Calculated properties

compound; space group; system; method; result
Mg5Zn6; P3m1; -; r2SCAN; volume 17.1 Å³ per atom
F7Tl3U; Cm; -; r2SCAN+rVV10; volume 19.3 Å³ per atom
Ba4Hf5O15Sr; R-3m; -; r2SCAN; "shear modulus 108 GPa; Young's modulus 268 GPa"
(331) Co2GaTi surface; Fm-3m; -; r2SCAN; work function 4.00 eV
Cu2SiSe2S; Cmc21; -; r2SCANh; volume 19.5 Å³ per atom
(011) orthorhombic B2Mo2Ni surface; -; spin polarisation off; PBEsol; surface energy 3.66 J/m²
B4HfSc; Pmmm; -; r2SCAN; volume 9.9 Å³ per atom
HfTaC2; P4/mmm; neutral C vacancy; r2SCAN; change of the net moment by a vacancy 0.00 μB